formula; symmetry; case; method; remark; log10 of the vacancies per host atom needed to trap half of the F (100 °C); log10 of the vacancies per host atom needed to trap half of the F (400 °C); log10 of the vacancies per host atom needed to trap half of the F (800 °C)
W (tungsten); Im-3m; bound vacancy–fluorine pair; DFT (r2SCAN); not checked against measurements; -58.2; -32.8; -21.0
CoAl (cobalt aluminide); Pm-3m; V_Co–F complex; PBEsol on rescaled r2SCAN geometries; "not checked against measurements; run without spin, though r2SCAN would give the crystal moments"; -37.5; -21.2; -13.7
Al₃Sc (scandium trialuminide); Pm-3m; V_Sc–F complex; DFT (r2SCAN); not checked against measurements; -13.1; -7.5; -4.8
AlSc; Pm-3m; V_Al–F complex; PBEsol on rescaled r2SCAN geometries; not checked against measurements; -17.5; -9.8; -6.2
CoSi (cobalt monosilicide); P2₁3; V_Co–F complex; PBEsol on rescaled r2SCAN geometries; not checked against measurements; -41.1; -23.1; -14.8
ZrN (zirconium nitride); Fm-3m; V_Zr–F complex; DFT (r2SCAN); not checked against measurements; -20.2; -11.7; -7.8
WN (tungsten mononitride); Pm-3m; V_W–F complex; PBEsol on rescaled r2SCAN geometries; "not checked against measurements; the lowest interstitial has a host atom off its site, which may take a high barrier to reach; in the undisturbed crystal it would dissolve less, bind to vacancies much more strongly and perhaps move faster"; -47.6; -26.7; -17.0
HfN; Fm-3m; F trapped at a vacancy of N; RPBE on rescaled r2SCAN geometries; not checked against measurements; -31.8; -18.3; -12.1
RuSi (ruthenium monosilicide); Pm-3m; V_Si–F complex; r2SCAN+rVV10 on rescaled r2SCAN geometries; not checked against measurements; -39.6; -22.1; -14.0
TiSi₂ (titanium disilicide); Fddd; V_Si–F complex; DFT (r2SCAN); not checked against measurements; -41.2; -23.0; -14.6
RuAl (ruthenium aluminide); Pm-3m; V_Ru–F complex; DFT (r2SCAN); not checked against measurements; -41.5; -23.4; -15.0
IrO2; P42/mnm; F trapped at a vacancy of Ir; r2SCAN+rVV10 on rescaled r2SCAN geometries; not checked against measurements; -17.9; -10.1; -6.5